PBEsol on HSE06 geometries predicts that a S–C defect pair (SO–CO) in monoclinic hafnium dioxide (P21/c) (charge -1, spin 1/2, on the O site with 4 Hf at a mean 2.20 Å and the O site with 3 Hf at a mean 2.08 Å, about C1 symmetry, nucleus: Hf with 6 O at 2.09 to 2.21 Å and 1 S at 2.42 Å, 4.55 Å from the atom with the most spin) (remark: this charge is never the stable one; the isotropic part lacks core polarization) has a ¹⁷⁷Hf Fermi contact hyperfine interaction of 74.8 MHz and a ¹⁷⁷Hf anisotropic hyperfine parameter b (A∥ = a + 2b) of 5.95 MHz.
PBEsol on HSE06 geometries predicts that a W–La defect pair (WHf–LaZr) in ordered Hf0.5Zr0.5O2 (Pc) (polar orthorhombic phase, Hf and Zr in alternate (001) planes, charge -3, spin 1, about C1 symmetry, nucleus: Hf with 7 O at 2.06 to 2.24 Å, 3.34 Å from the atom with the most spin) (remark: hardly checked against measurements for such a metal; the isotropic part lacks core polarization) has a ¹⁷⁷Hf Fermi contact hyperfine interaction of -1.18 MHz and a ¹⁷⁷Hf anisotropic hyperfine parameter b (A∥ = a + 2b) of 0.78 MHz.
HSE06 predicts that a Ti–Al defect pair (TiHf–AlSi) in hafnon (hafnium orthosilicate) (charge 0, spin 1/2, about Cs symmetry, nucleus: Hf with 8 O at 2.10 to 2.41 Å, 2.41 Å from the atom with the most spin) (remark: the isotropic part lacks core polarization) has a ¹⁷⁷Hf Fermi contact hyperfine interaction of -8.41 MHz and a ¹⁷⁷Hf anisotropic hyperfine parameter b (A∥ = a + 2b) of -0.45 MHz.